Simulation summary

PBEsol+DMFT run on BaFeNiP2 (C2, #5), neutral missing Ba atom (v_Ba), 30 atoms per supercell finished: max. long-lived d moment (PM state) = 0.925 μB, largest instantaneous d-shell magnetic moment = 1.953 μB
DFT (PBEsol) run on Cr2B (I4/mcm), (100) surface, 10.2 Å film finished: net magnetic moment μ = 0.2 μB/atom
GFN1-xTB (tight binding) run on SnGe11 (R3), P substituting for Ge (site 2 of 7), 1 in 44 finished: electronic density of states near the Fermi level (within about 0.4 eV) = 0.185 states/eV per atom
DD-RSH-CAM run on RbNaZnS2 (C2/c), neutral S vacancy, 30-atom cell finished: calculated widest band gap in the vicinity of the Fermi level = 3.184 eV, calculated highest occupied to lowest unoccupied eigenvalue gap = 3.184 eV